{"compound": "monoclinic HfO2", "system": "Sn_Hf-H_i pair, net spin 0 μB at charge -1 and 1 μB at charge -2, in a metastable form at charge -1", "method": "HISS + one-dimensional multiphonon theory with HSE06 coupling", "remark": "one charge is never the lowest (negative U); the pair isn't bound at some charges; from an extrapolated curve; such values missed their lab check badly, and real capture can be far faster", "direct MPE electron capture cross section at 300 K (initial charge -1) [cm²]": 1e-16}